formula  system  theory  remark  isotropic ¹⁷⁷Hf hyperfine coupling a [MHz]  axial ¹⁷⁷Hf hyperfine coupling b (A∥ = a + 2b) [MHz]
monoclinic HfO$_{2}$  oxygen vacancy next to a carbon dopant on an oxygen site, charge -1, spin 1/2, on the O site with 4 Hf at a mean 2.20 Å and the O site with 3 Hf at a mean 2.08 Å, about C1 symmetry, nucleus: Hf with 6 O at 2.03 to 2.24 Å, with the most spin  DD-PBE0 on HSE06 geometries  hardly checked against measurements for such a metal; the orbital term is left out, and may be large; the isotropic part lacks core polarization  222  14.6